## cubic HfN (hafnium mononitride) (Fm3̄m), Ir diffusion via vacancies, on Hf's site, paired with a vacancy of Hf
PBEsol on r2SCAN geometries results
remark: not checked against measurements; activation energies built on it missed their lab check
3D migration barrier: 2.88 eV
maximum saddle-point energy of the dopant-moving jumps, with the lowest dopant–vacancy pair as zero: 0.83 eV

## V2AlC (P63/mmc), Ge migration by the vacancy mechanism, on Al's site, paired with a vacancy of Al
optB86b-vdW on r2SCAN geometries results
remark: not checked against measurements; activation energies built on it missed their lab check
in-plane migration barrier, (001) plane: 0.80 eV
maximum saddle-point energy of the dopant-moving jumps, with the lowest dopant–vacancy pair as zero: 0.57 eV

## rutile germanium oxide, interstitial Ca (Caᵢ) diffusion, path: the lowest for long-range travel along one line, charge +2
DFT-HSE06 results
remark: not checked against measurements
migration barrier: 0.40 eV

## RuAl (Pm-3m), Sb migration by the vacancy mechanism, on Al's site, paired with a vacancy of Al
optB86b-vdW on r2SCAN geometries results
remark: not checked against measurements; a structure wasn't relaxed in its final electronic state; activation energies built on it missed their lab check
3D migration barrier: 3.18 eV
maximum saddle-point energy of the dopant-moving jumps, with the lowest dopant–vacancy pair as zero: 3.18 eV

## CuAu-I ordered InGaAs₂, interstitial vanadium diffusion, an ordered alloy, path: the lowest for long-range travel within one plane, charge +2
DFT-PBEsol results
remark: an unconfirmed saddle; not checked against measurements
migration barrier: 0.79 eV
migration volume (positive if pressure raises the barrier): 13.1 Å³
strain derivative of the migration barrier for biaxial strain in the (001) plane (tensile positive): -47 meV/%
smallest (signed) strain coefficient of the migration barrier over all orientations, uniaxial tension along tetragonal [100]: -40 meV/%
(∂E_m/∂ε)_max over orientations, uniaxial stress along [100] in the tetragonal setting, tension positive: -3 meV/%

## orthorhombic TiSi (titanium monosilicide) (Pnma), La diffusion via vacancies, on Si's site, paired with a vacancy of Si, axes b < c < a
optB86b-vdW on r2SCAN geometries results
remark: not checked against measurements; activation energies built on it missed their lab check
migration energy along [010]: 2.97 eV
upper-bound migration barrier for diffusion in the (100) plane: 4.51 eV
upper bound on the 3D migration barrier: 4.56 eV
maximum saddle-point energy of the dopant-moving jumps, with the lowest dopant–vacancy pair as zero: 2.97 eV

## hexagonal Ta₂AlC (P6₃/mmc), Be diffusion via vacancies, on Al's site, paired with a vacancy of Al
optB86b-vdW on r2SCAN geometries results
remark: not checked against measurements; activation energies built on it missed their lab check
in-plane migration barrier, (001) plane: 0.68 eV
maximum saddle-point energy of the dopant-moving jumps, with the lowest dopant–vacancy pair as zero: 0.59 eV

## cubic scandium(III) oxide, diffusion of Sc-site Sn via Sc vacancies, path: the lowest for long-range travel, charge -2
DFT-HSE06 results
remark: not checked against measurements
migration barrier: 2.89 eV

## cubic RhAl (rhodium aluminide) (Pm3̄m), Pd diffusion via vacancies, on Al's site, paired with a vacancy of Al
optB86b-vdW on r2SCAN geometries results
remark: not checked against measurements; an upper bound; activation energies built on it missed their lab check
3D migration barrier: 2.86 eV
maximum saddle-point energy of the dopant-moving jumps, with the lowest dopant–vacancy pair as zero: 1.63 eV

## PtAl2 (Fm-3m), Bi migration by the vacancy mechanism, on Al's site, paired with a vacancy of Al
optB86b-vdW on r2SCAN geometries results
remark: not checked against measurements; activation energies built on it missed their lab check
3D migration barrier: 0.95 eV
maximum saddle-point energy of the dopant-moving jumps, with the lowest dopant–vacancy pair as zero: 0.78 eV

## RhSi (Pnma), V migration by the interstitial mechanism, axes b < a < c
DFT-r2SCAN results
remark: not checked against measurements
migration energy along [010]: 0.68 eV
in-plane migration barrier, (100) plane: 0.84 eV
3D migration barrier: 1.13 eV
solution energy at the highest saddle point, relative to bulk V: 3.65 eV

## anatase TiO2 (I41/amd), Au migration by the interstitial mechanism, path: the lowest for long-range travel, charge +3
DFT-PBEsol results
remark: not checked against measurements
migration barrier: 1.60 eV
migration volume (positive if pressure raises the barrier): 3.4 Å³
strain derivative of the migration barrier for biaxial strain in the (001) plane (tensile positive): 30 meV/%
smallest signed change in migration barrier per unit tensile strain over all orientations, uniaxial stress along [100]: -65 meV/%
largest (most positive) strain coefficient of the migration energy among orientations, under uniaxial tension along [100]: 90 meV/%

## TaN (P-6m2), Cd migration by the vacancy mechanism, on N's site, paired with a vacancy of N
PBEsol on r2SCAN geometries results
remark: not checked against measurements; a structure wasn't relaxed in its final electronic state; activation energies built on it missed their lab check
in-plane migration barrier, (001) plane: 3.41 eV
upper bound on the 3D migration barrier: 4.46 eV
maximum saddle-point energy of the dopant-moving jumps, with the lowest dopant–vacancy pair as zero: 1.47 eV

## trigonal Nb₂N (niobium subnitride) (P3̄1m), Pd diffusion via vacancies, on Nb's site, paired with a vacancy of Nb
DFT-r2SCAN results
remark: not checked against measurements; activation energies built on it missed their lab check
in-plane migration barrier, (001) plane: 3.11 eV
upper bound on the 3D migration barrier: 3.24 eV
maximum saddle-point energy of the dopant-moving jumps, with the lowest dopant–vacancy pair as zero: 0.91 eV

## diffusion of the pair of substitutional S and a vacancy on Si sites along the (101) twin boundary in C54 TiSi2, with a the shortest axis and c the longest
DFT-PBEsol results
remark: not checked against measurements
migration barrier along [010]: 2.21 eV
migration barrier along [1̄01]: 2.14 eV
lowest activation energy for migration along the boundary minus that in the bulk: 1.15 eV
migration barrier in the easiest direction minus the bulk's, plus the segregation energy: -0.07 eV

## CoSi2 (Fm-3m), Be migration by the interstitial mechanism
PBEsol on r2SCAN geometries results
remark: not checked against measurements
3D migration barrier: 2.35 eV
solution energy at the highest saddle point, relative to bulk Be: 2.89 eV

## hexagonal Ti₂AlN (P6₃/mmc), interstitial Cr (Crᵢ) diffusion
optB86b-vdW on r2SCAN geometries results
remark: not checked against measurements
in-plane migration barrier, (001) plane: 0.31 eV
upper bound on the 3D migration barrier: 4.85 eV
solution energy at the highest saddle point, relative to bulk Cr: 3.52 eV

## diffusion of the interstitial C along the Σ3 (111)[1-10] symmetric tilt grain boundary in fluorite NiSi2
DFT-r2SCAN results
remark: not checked against measurements; some host atoms leave their sites in the lowest form
migration barrier along [11̄0]: 0.78 eV
migration barrier along [112̄]: 0.78 eV
lowest activation energy for migration along the boundary minus that in the bulk: 0.22 eV
migration barrier in the easiest direction minus the bulk's, plus the segregation energy: -1.13 eV

## IrSi (Pnma), Be migration by the vacancy mechanism, on Si's site, paired with a vacancy of Si, axes b < a < c
PBEsol on r2SCAN geometries results
remark: not checked against measurements; activation energies built on it missed their lab check
migration energy along [010]: 0.81 eV
upper bound on the 3D migration barrier: 1.53 eV
maximum saddle-point energy of the dopant-moving jumps, with the lowest dopant–vacancy pair as zero: 0.77 eV

## Ti5Si3 (P63/mcm), Cd migration by the vacancy mechanism, on Ti's site, paired with a vacancy of Ti
DFT-r2SCAN results
remark: not checked against measurements; an upper bound; activation energies built on it missed their lab check
migration energy along [001]: 2.81 eV
upper bound on the 3D migration barrier: 3.62 eV
maximum saddle-point energy of the dopant-moving jumps, with the lowest dopant–vacancy pair as zero: 1.13 eV

## tetragonal Ta₄N₅ (I4/m), interstitial Rh (Rhᵢ) diffusion
PBEsol on r2SCAN geometries results
remark: not checked against measurements
migration energy along [001]: 4.67 eV
upper bound on the 3D migration barrier: 4.69 eV
solution energy at the highest saddle point, relative to bulk Rh: 7.61 eV

## diffusion of the interstitial O in bulk tetragonal MoSi2
RPBE+D4 results
remark: the same calculation in r2SCAN missed its lab check
migration energy: 0.82 eV

## Ni2Si (Pnma), interstitial Ni
DFT-PBEsol results
remark: the same calculation in r2SCAN missed its lab check on diffusion in compounds; the path runs obliquely to this direction
migration energy along a: 0.33 eV
Q_a (E_f + E_m), stoichiometric crystal at 300 °C: 3.65 eV